PtRb2Br2I4 in I4/mmm, #139, S substitutional on Br (S_Br), on 1 of 8 sublattice sites by DFT-HSE06 (remark: doubtful: it includes the strain energy of another functional's geometry) => substitution energy 1.9 eV
Zn3Rh2Y in P6/mmm, #191, Al substitutional on Zn (Al_Zn), on 1 of 18 sublattice sites by N12 => substitution energy -0.8 eV
Ge5Si9C2 in Pmm2, Ga substituting for Ge (next to 1 C), 1 in 20 by DFT-HSE06 => substitution energy 0.4 eV
C14 Laves phase Co2Ta, Hf substitutional on Co (Hf_Co) (site 1 of 2), on 1 of 24 sublattice sites by DFT-HSE06 (remark: doubtful: it includes the strain energy of another functional's geometry) => substitution energy 0.0 eV
Ti2CaO4 in Cmcm, #63, Cu substitutional on Ca (Cu_Ca), on 1 of 6 sublattice sites by PET-OMat-S (machine-learned potential) => substitution energy 4.2 eV
CuRh2Si in Fm-3m, #225, Pd substitutional on Rh (Pd_Rh), on 1 of 16 sublattice sites by DFT-r2SCAN => substitution energy 0.2 eV
ZrTl2F6 in P-3m1, #164, Cd substitutional on Tl (Cd_Tl), on 1 of 6 sublattice sites by PET-OMat-S (machine-learned potential) => substitution energy 1.7 eV
IrNb in P4/mmm, #123, Sb substitutional on Ir (Sb_Ir), on 1 of 16 sublattice sites by MACE-MPA-0 (machine-learned potential) => substitution energy 1.4 eV
Ag5InSn in C2/c, Al substituting for In, 1 in 4 by DFT-HSE06 => substitution energy 0.1 eV
Nb3ReSe8, Ta substituting for Nb (site 3 of 3) in a sheet, 1 in 9 by DFT-PBEsol => substitution energy 0.1 eV
Mn5Si3-type Ti5Si3, Sb substitutional on Ti (Sb_Ti) (15-fold site), on 1 of 20 sublattice sites by DFT-r2SCAN => substitution energy 2.8 eV
hexagonal BiPO4 in P3_121, #152, Si substitutional on P (Si_P), on 1 of 6 sublattice sites by r²SCAN+D3(BJ) => substitution energy 1.5 eV
Hf5Al11 in P4mm, Ni substituting for Al (site 2 of 7), 1 in 22 by DFT-HSE06 (remark: doubtful: it includes the strain energy of another functional's geometry) => substitution energy -0.1 eV
ZnCdS2 in Pmm2, #25, Se substitutional on S (Se_S) (next to 4 Cd), on 1 of 12 sublattice sites by WC (remark: doubtful: it includes the strain energy of another functional's geometry) => substitution energy 0.3 eV
L12 Rh3V, Na substitutional on vanadium (Na_V), on 1 of 8 sublattice sites by DFT-r2SCAN => substitution energy 2.6 eV
Ti2C in I41/amd, Na substituting for Ti, 1 in 16 by SevenNet-0 (machine-learned potential) => substitution energy 3.4 eV
V3Te in Pm-3n, #223, Cr substitutional on vanadium (Cr_V), on 1 of 24 sublattice sites by DFT-PBEsol => substitution energy 0.6 eV
GeS2 in P42/nmc, Te substituting for S, 1 in 16 by rVV10 => substitution energy 1.0 eV
Ge2N2O in Cm, #8, W substitutional on Ge (W_Ge), on 1 of 12 sublattice sites by DFT-PBEsol (remark: doubtful: it relaxed to a cell whose proportions differ from the given one's by over 8%) => substitution energy 1.9 eV
Sn5Ge3Si4 in P3m1, O substituting for Ge (next to 3 Ge and 1 Sn), 1 in 9 by DFT-r2SCAN => substitution energy 0.0 eV
geikielite (MgTiO3) in R-3, Y substituting for Mg, 1 in 8 by SevenNet-0+D3(BJ) (machine-learned potential) => substitution energy -1.2 eV
Pt3Si in C2/m, As substituting for Si, 1 in 8 by vdW-DF3-opt1 (remark: doubtful: it includes the strain energy of another functional's geometry) => substitution energy 1.9 eV
SnAlAgSe4 in Imma, #74, Hg substitutional on Al (Hg_Al), on 1 of 4 sublattice sites by N12 => substitution energy 2.3 eV
2H-AlCuO2 in P6_3/mmc, #194, Ge substitutional on Cu (Ge_Cu), on 1 of 8 sublattice sites by PET-OMat-S (machine-learned potential) => substitution energy 0.9 eV
Sr6SeTe5 in C2/m, #12, Cl substitutional on Te (Cl_Te) (site 1 of 3), on 1 of 15 sublattice sites by r²SCAN+D3(BJ) (remark: doubtful) => substitution energy -0.1 eV
NiIrSe4 in C2/m, #12, Te substitutional on Se (Te_Se) (next to 2 Ir and 1 Ni), on 1 of 24 sublattice sites by r²SCAN+D3(BJ) => substitution energy 0.3 eV
CaLi2Ge in Fm-3m, #225, Cd substitutional on Li (Cd_Li), on 1 of 32 sublattice sites by DFT-r2SCAN => substitution energy 1.2 eV
Ga4Pd3IrY2 in P-4m2, #115, Al substitutional on Ga (Al_Ga) (site 2 of 3), on 1 of 12 sublattice sites by DFT-PBEsol (remark: doubtful: it relaxed to a cell whose proportions differ from the given one's by over 8%) => substitution energy -0.2 eV
W2HfC2 in R-3m, #166, B substitutional on C (B_C), on 1 of 14 sublattice sites by DFT-PBEsol => substitution energy 0.2 eV
Ni2PdFeN in P4/mmm, #123, Zn substitutional on Fe (Zn_Fe), on 1 of 6 sublattice sites by SevenNet-l3i5 (machine-learned potential) => substitution energy -0.2 eV
PdRh3Ba2Sb4 in C222, #21, Cd substitutional on Sb (Cd_Sb) (site 2 of 3), on 1 of 12 sublattice sites by AM05 (remark: doubtful: it includes the strain energy of another functional's geometry) => substitution energy 1.1 eV
Nb5Se4 in I4/m, #87, Lu substitutional on Nb (Lu_Nb) (12-fold site), on 1 of 15 sublattice sites by SG4 (remark: doubtful: it includes the strain energy of another functional's geometry) => substitution energy 0.5 eV